First-principles data

At the PET-OMat-S (machine-learned potential) level, Ru6 Si1 Zn1 (P4/mmm) shows a GH of 71.51 GPa, an isotropic Young's modulus in the Voigt–Reuss–Hill (VRH) scheme of 195.5 GPa, a C11 of 302.7 GPa, a C12 of 248.2 GPa, a C13 of 187.4 GPa and a C33 of 350.6 GPa.

At the PBEsol level, Lu2 Mg1 O6 Si1 (I4/m) shows an average volume per atom of 9.9 Å3/atom.

According to HSE06, Bi1 Hf1 Mg1 (P4/nmm) has an average volume per atom of 23.9 Å3/atom.

At the HSE06 level, Hf3 In1 Ti2 (Cmmm) shows a K0 of 107 GPa.